Crystal	System	Method	Remark	Principal ¹⁹⁵Pt hyperfine value (smallest in size) [MHz]	Principal ¹⁹⁵Pt hyperfine value (middle in size) [MHz]	Principal ¹⁹⁵Pt hyperfine value (largest in size) [MHz]	Core-polarization part of the isotropic ¹⁹⁵Pt hyperfine coupling [MHz]
baddeleyite (zirconium dioxide)	point defect Pt_Zr, charge +2, spin 1, about C1 symmetry, nucleus: Pt with 6 O at 1.93 to 1.98 Å, part of the defect, 1.96 Å from the atom with the most spin	HSE	transition-metal guests' couplings missed their lab check; a lower, rearranged state exists; much of the isotropic part may be the PAW potential's error; the orbital term is left out, and may be large	-405	-482	-694	-585